1. polar orthorhombic HfO2 in Pca21, C_O-v_O pair, charge +1, spin 1/2, on the O site with 4 Hf at a mean 2.18 Å and the O site with 4 Hf at a mean 2.18 Å, about C1 symmetry, nucleus: O with 3 Hf at 2.02 to 2.21 Å, 2.51 Å from the atom with the most spin: HSE06 hybrid DFT (remark: this charge is never the stable one; the electron may be partly the host's own) isotropic ¹⁷O hyperfine coupling a -41.3 MHz, axial ¹⁷O hyperfine coupling b (A∥ = a + 2b) -12.1 MHz, quadrupole coupling eQVzz/h of ¹⁷O 2.00 MHz, field-gradient asymmetry η 0.14, net spin on the atom (in its Voronoi cell) 0.077 electrons, net s spin on the atom (in its PAW sphere) 0.005 electrons
2. theta-Al2O3, N_O-v_Al pair, charge -2, spin 1, on the Al site with 4 O at a mean 1.77 Å and the O site with 3 Al at a mean 1.83 Å, about Cs symmetry, nucleus: O with 4 Al at 1.81 to 2.09 Å, 2.44 Å from the atom with the most spin: r²SCAN on HSE06 geometries (remark: in a test radical the isotropic part was over 25% off the all-electron value) isotropic ¹⁷O hyperfine coupling a -25.2 MHz, axial ¹⁷O hyperfine coupling b (A∥ = a + 2b) -6.66 MHz